When an O atom (bonded to 1 In, 2 Ga and 1 Zn at 1.88 to 2.23 Å) in amorphous InGaZnO4 of low density (4.75 g/cm³) (defect-free, quenched sample 4) is calculated with LAK on r2SCAN geometries (remark: such values missed their lab check; a learned potential made the glass), the C_Q(¹⁷O) is 3.71 MHz.
When an O atom (neighbours Ga at 1.80 Å (which has 4 O), Ga at 1.87 Å (4 O), Ga at 1.93 Å (4 O); 2.11 Å from the defect) at an O vacancy holding one H (charge -1; as H on metal; the missing O was bonded to 3 Ga; nearest metals Ga at 1.6 Å, Ga at 1.9 Å, Ga at 2.4 Å, Ga at 3.2 Å and Ga at 3.5 Å) in amorphous Ga2O3 is calculated with r²SCAN (remark: such values missed their lab check; a learned potential made the glass; metals trap two of the electrons, and in HSE06 such forms are almost never as stable as charge +1), the C_Q(¹⁷O) is 4.41 MHz and the quadrupolar asymmetry parameter ηQ is 0.28.
We ran HSE06 on r2SCAN geometries on an O atom (bonded to 1 In, 1 Ga and 1 Zn; 2.78 Å from the defect) at interstitial H (charge -1; as a hydroxyl; nearest metals Zn at 2.3 Å, Ga at 2.3 Å, Zn at 2.6 Å, Zn at 2.7 Å and In at 2.7 Å) in amorphous multicomponent oxide with In, Ga and Zn cations in a mole ratio of 4:2:3 (remark: such values missed their lab check; a learned potential made the glass; metals trap two of the electrons, and in HSE06 such forms are almost never as stable as charge +1) and found that its C_Q(¹⁷O) is 5.07 MHz.
We ran LAK on r2SCAN geometries on an O atom (bonded to 2 In and 1 Ga; to 3 In and 1 Ga without the defect; 3.48 Å from the defect) at an O vacancy (charge +2; the missing O was bonded to 2 In and 1 Ga; nearest metals In at 2.5 Å, In at 2.6 Å, Ga at 2.9 Å, Ga at 3.1 Å and In at 3.5 Å) in amorphous InGaO_x (In/Ga = 3/1) (remark: such values missed their lab check; a learned potential made the glass) and found that its C_Q(¹⁷O) is 4.19 MHz.
We ran HSE06 on r2SCAN geometries on an O atom (bonded to 1 In and 2 Ga at 1.86 to 2.11 Å) in amorphous In-Ga oxide (In:Ga = 1:1) (defect-free, quenched sample 4) (remark: such values missed their lab check; a learned potential made the glass) and found that its C_Q(¹⁷O) is 5.67 MHz.
We ran LAK on r2SCAN geometries on an O atom (neighbours Zn at 1.92 Å (which has 4 O), In at 2.03 Å (6 O), In at 2.13 Å (6 O); 3.4 Å from the defect) at an O vacancy (charge 0; the missing O was bonded to 2 In and 2 Zn; nearest metals In at 1.3 Å, In at 1.8 Å, Zn at 2.3 Å, Zn at 2.7 Å and Ga at 3.5 Å) in amorphous In-Ga-Zn oxide (In:Ga:Zn = 2:1:1) (remark: such values missed their lab check; a learned potential made the glass; includes a lasting rearrangement of the glass) and found that its C_Q(¹⁷O) is 4.81 MHz and its quadrupolar asymmetry parameter ηQ is 0.47.
When an O atom (bonded to 4 In at 2.11 to 2.36 Å) in In2O3 in the amorphous phase (no defects, quench #3) is calculated with r²SCAN (remark: such values missed their lab check; a learned potential made the glass), the C_Q(¹⁷O) is -2.06 MHz and the quadrupolar asymmetry parameter ηQ is 0.73.
We ran r²SCAN on an O atom (bonded to 1 In and 3 Zn at 1.98 to 2.14 Å) in amorphous InZnO_x (In/Zn = 1/3) (no defects, quench #4) (remark: such values missed their lab check; a learned potential made the glass) and found that its C_Q(¹⁷O) is -2.43 MHz and its quadrupolar asymmetry parameter ηQ is 0.85.
When an O atom (bonded to 1 Ga and 3 Zn at 1.87 to 2.26 Å) in amorphous multicomponent oxide with In, Ga and Zn cations in a mole ratio of 3:1:2 (no defects, quench #5) is calculated with r2SCAN with semicore states (remark: such values missed their lab check; a learned potential made the glass), the C_Q(¹⁷O) is -3.87 MHz.
We ran r²SCAN on an O atom (bonded to 3 Ga; 2.67 Å from the defect) at an O vacancy holding two H (charge +2; as one H on metal and a hydroxyl; the missing O was bonded to 1 In, 2 Ga and 1 Zn; nearest metals Zn at 1.8 Å, In at 2.0 Å, Ga at 2.4 Å, Ga at 2.8 Å and Ga at 3.2 Å) in amorphous multicomponent oxide with In, Ga and Zn cations in a mole ratio of 1:2:1 (remark: such values missed their lab check; a learned potential made the glass; includes a lasting rearrangement of the glass) and found that its C_Q(¹⁷O) is 5.08 MHz and its quadrupolar asymmetry parameter ηQ is 0.20.
When an O atom (bonded to 4 In; 3.94 Å from the defect) at interstitial H (charge +1; as a hydroxyl; nearest metals Zn at 2.2 Å, Zn at 2.3 Å, Zn at 2.4 Å, In at 2.8 Å and In at 2.9 Å) in amorphous In-Ga-Zn oxide (In:Ga:Zn = 5:1:6) is calculated with LAK on r2SCAN geometries (remark: such values missed their lab check; a learned potential made the glass), the C_Q(¹⁷O) is 3.43 MHz.
When an O atom (bonded to 2 In and 2 Zn; 3.38 Å from the defect) at an O vacancy holding one H (charge -1; as H on metal; the missing O was bonded to 2 In and 1 Zn; nearest metals Ga at 1.1 Å, Zn at 1.8 Å, Zn at 2.0 Å, In at 3.3 Å and Zn at 3.4 Å) in amorphous multicomponent oxide with In, Ga and Zn cations in a mole ratio of 3:1:1 is calculated with LAK on r2SCAN geometries (remark: such values missed their lab check; a learned potential made the glass; it may ionize in a larger cell; metals trap two of the electrons, and in HSE06 such forms are almost never as stable as charge +1), the C_Q(¹⁷O) is 2.38 MHz.
When an O atom (bonded to 2 Ga and 1 Zn; 3.28 Å from the defect) at an O vacancy (charge +2; the missing O was bonded to 2 In and 2 Zn; nearest metals In at 2.0 Å, In at 2.2 Å, Zn at 2.7 Å, Zn at 3.2 Å and Zn at 3.7 Å) in amorphous multicomponent oxide with In, Ga and Zn cations in a mole ratio of 1:3:2 is calculated with HSE06 on r2SCAN geometries (remark: such values missed their lab check; a learned potential made the glass), the C_Q(¹⁷O) is 6.13 MHz.
We ran LAK on r2SCAN geometries on an O atom (bonded to 2 In and 2 Zn; 3.25 Å from the defect) at an O vacancy holding two H (charge 0; as two H on metals; the missing O was bonded to 2 In and 2 Zn; nearest metals Zn at 2.1 Å, Zn at 2.2 Å, In at 2.2 Å, In at 2.5 Å and Zn at 3.5 Å) in amorphous In-Ga-Zn oxide (In:Ga:Zn = 1:1:2) (remark: such values missed their lab check; a learned potential made the glass) and found that its C_Q(¹⁷O) is -1.16 MHz.
We ran r2SCAN with semicore states on an O atom (bonded to 1 Ga and 2 Zn at 1.83 to 2.13 Å) in amorphous multicomponent oxide with In, Ga and Zn cations in a mole ratio of 1:3:6 (no defects, quench #2) (remark: such values missed their lab check; a learned potential made the glass) and found that its C_Q(¹⁷O) is 5.46 MHz.
We ran LAK on r2SCAN geometries on an O atom (bonded to 3 In; 3.07 Å from the defect) at interstitial H (charge +1; as a hydroxyl; nearest metals Ga at 2.4 Å, In at 2.6 Å, In at 2.7 Å, In at 3.0 Å and Ga at 3.3 Å) in amorphous In-Ga-Zn oxide (In:Ga:Zn = 2:2:1) (remark: such values missed their lab check; a learned potential made the glass; includes a lasting rearrangement of the glass) and found that its C_Q(¹⁷O) is -3.17 MHz.
We ran LAK on r2SCAN geometries on an O atom (neighbours Zn at 1.98 Å (which has 4 O), Zn at 2.03 Å (5 O), In at 2.15 Å (6 O), In at 2.23 Å (5 O); 2.99 Å from the defect) at interstitial H (charge -1; as H on metal; nearest metals Zn at 1.8 Å, In at 1.8 Å, Zn at 3.0 Å, Ga at 3.0 Å and In at 3.0 Å) in amorphous multicomponent oxide with In, Ga and Zn cations in a mole ratio of 2:1:2 (remark: such values missed their lab check; a learned potential made the glass; usually not the lowest form at this charge; includes a lasting rearrangement of the glass) and found that its C_Q(¹⁷O) is 1.97 MHz and its quadrupolar asymmetry parameter ηQ is 0.74.